DFT results

In2SiO4F2 [Pnma]; r2SCAN; modulus of elasticity in shear 58 GPa; elastic modulus 153 GPa
Al₂Fe₄TiW [P4/mmm]; r2SCAN; modulus of elasticity in shear 163 GPa; elastic modulus 398 GPa
MoO₅Th₂ [I4/m]; r2SCAN; modulus of elasticity in shear 67 GPa; elastic modulus 179 GPa
V2Tc [P-3m1]; r2SCAN; modulus of elasticity in shear 101 GPa; elastic modulus 267 GPa
MoTc₂V₆ [C2/m]; r2SCAN; modulus of elasticity in shear 102 GPa; elastic modulus 267 GPa
Co₂Ni₃U [R3m]; r2SCAN; modulus of elasticity in shear 84 GPa; elastic modulus 217 GPa
GeO₂₀Ti₉ [I4̄]; r2SCAN+U; modulus of elasticity in shear 65 GPa; elastic modulus 176 GPa
Cu₂O₄Th [I4₁/a]; r2SCAN+U; modulus of elasticity in shear 63 GPa; elastic modulus 169 GPa
BiCdO₆Sb [P312]; r2SCAN+rVV10; modulus of elasticity in shear 48 GPa; elastic modulus 128 GPa
Al₂CrGaO₁₂SiV [P1̄]; r2SCAN; modulus of elasticity in shear 57 GPa; elastic modulus 145 GPa
La₁₀O₃Si₈ [P6/mmm]; r2SCAN; modulus of elasticity in shear 51 GPa; elastic modulus 127 GPa
BTa₂ [I4/mcm]; r2SCAN; modulus of elasticity in shear 194 GPa; elastic modulus 466 GPa